Computed values

| Formula | Case | Theory | Remark | ¹⁷O quadrupole coupling constant (C_Q) [MHz] |
|---|---|---|---|---|
| a-InZnO (In:Zn = 1:3) | O atom (bonded to 4 Zn; 2.84 Å from the defect) at an O vacancy holding two H (charge 0; as two H on metals; the missing O was bonded to 1 In and 3 Zn; nearest metals Zn at 1.9 Å, Zn at 2.1 Å, Zn at 2.2 Å, In at 2.3 Å and Zn at 3.0 Å) | LAK on r2SCAN geometries | such values missed their lab check; a learned potential made the glass | 2.27 |
| amorphous In-Ga-Zn oxide (In:Ga:Zn = 1:4:1) | O atom (bonded to 1 In and 2 Ga; 2.83 Å from the defect) at an O vacancy (charge +2; the missing O was bonded to 1 In and 2 Ga; nearest metals Ga at 2.4 Å, In at 2.5 Å, Ga at 2.9 Å, Ga at 2.9 Å and Ga at 3.3 Å) | LAK on r2SCAN geometries | such values missed their lab check; a learned potential made the glass | 4.37 |
| amorphous In-Ga-Zn oxide (In:Ga:Zn = 2:2:1) | O atom (bonded to 1 In, 2 Ga and 1 Zn at 1.85 to 2.33 Å), defect-free, quenched sample 1 | LAK on r2SCAN geometries | such values missed their lab check; a learned potential made the glass | 3.67 |
| a-InGaZnO4 (low density, 5.53 g/cc) | O atom (bonded to 3 In and 1 Ga at 1.92 to 2.27 Å), defect-free, quenched sample 3 | r2SCAN with semicore states | such values missed their lab check; a learned potential made the glass | 1.41 |
| a-InZnO (In:Zn = 1:2) | O atom (bonded to 2 In and 1 Zn at 1.90 to 2.14 Å), defect-free, quenched sample 2 | r2SCAN with semicore states | such values missed their lab check; a learned potential made the glass | 4.09 |
| a-GaZnO (Ga:Zn = 1:1) | O atom (bonded to 2 Ga and 1 Zn; 2.73 Å from the defect) (the lower in coupling of 2 such) at an O vacancy holding two H (charge 0; as two H on metals; the missing O was bonded to 2 Ga and 2 Zn; nearest metals Ga at 1.9 Å, Zn at 2.3 Å, Zn at 2.7 Å, Zn at 3.0 Å and Ga at 3.0 Å) | LAK on r2SCAN geometries | such values missed their lab check; a learned potential made the glass | -4.85 |
| amorphous indium gallium zinc oxide with an atomic ratio of In:Ga:Zn = 1:2:1 | O atom (bonded to 2 Ga and 2 Zn; 3.66 Å from the defect) at interstitial H (charge -1; as a hydroxyl; nearest metals Ga at 2.5 Å, Ga at 2.6 Å, Ga at 2.6 Å, In at 2.7 Å and Ga at 3.4 Å) | LAK on r2SCAN geometries | such values missed their lab check; a learned potential made the glass; metals trap two of the electrons, and in HSE06 such forms are almost never as stable as charge +1; includes a lasting rearrangement of the glass | -2.43 |
| amorphous In-Ga-Zn oxide (In:Ga:Zn = 3:1:2) | O atom (bonded to 1 In, 1 Ga and 1 Zn; 3.82 Å from the defect) at an O vacancy (charge +2; the missing O was bonded to 3 In and 1 Ga; nearest metals Ga at 2.2 Å, In at 2.3 Å, In at 2.4 Å, In at 2.5 Å and Zn at 3.2 Å) | HSE06 on r2SCAN geometries | such values missed their lab check; a learned potential made the glass | 4.24 |
| amorphous In-Ga-Zn oxide (In:Ga:Zn = 1:1:2) | O atom (bonded to 1 Ga and 2 Zn; 2.95 Å from the defect) at interstitial H (charge -1; as a hydroxyl; nearest metals Zn at 2.4 Å, Zn at 2.4 Å, Zn at 2.5 Å, Ga at 2.8 Å and In at 3.0 Å) | HSE06 on r2SCAN geometries | such values missed their lab check; a learned potential made the glass; it may ionize in a larger cell; metals trap two of the electrons, and in HSE06 such forms are almost never as stable as charge +1 | 6.35 |
| amorphous indium gallium zinc oxide with an atomic ratio of In:Ga:Zn = 4:2:3 | O atom (bonded to 2 In and 1 Zn; 3.08 Å from the defect) at interstitial H (charge -1; as H on metal; nearest metals In at 1.8 Å, In at 2.0 Å, Ga at 2.8 Å, Zn at 3.3 Å and Zn at 3.4 Å) | HSE06 on r2SCAN geometries | such values missed their lab check; a learned potential made the glass; usually not the lowest form at this charge; includes a lasting rearrangement of the glass | 4.96 |
| amorphous indium gallium zinc oxide with an atomic ratio of In:Ga:Zn = 2:1:2 | O atom (bonded to 1 In, 1 Ga and 2 Zn at 1.90 to 2.18 Å), defect-free, quenched sample 1 | HSE06 on r2SCAN geometries | such values missed their lab check; a learned potential made the glass | -2.88 |
| amorphous-phase Ga2O3 | O atom (bonded to 3 Ga at 1.90 to 1.93 Å) (the lower in coupling of 2 such), defect-free, quenched sample 2 | LAK on r2SCAN geometries | such values missed their lab check; a learned potential made the glass | 5.51 |